Simulation summary

Formula  Symmetry  Case  Theory  Result
Ga5AlSb6  Pm, No. 6  substitutional As on the Sb site (AsSb) (site 5 of 6), 1 in every 12 substituted  HSEsol  calculated largest energy gap near the Fermi level 0.489 eV; calculated highest occupied to lowest unoccupied eigenvalue gap 0.489 eV
Cs2LiSb  Cmcm, No. 63  substitutional Ge on the Sb site (GeSb), 1 in every 8 substituted  PBEsol  net μ_spin per cell 1 μB; maximum site-projected spin moment 0.281 μB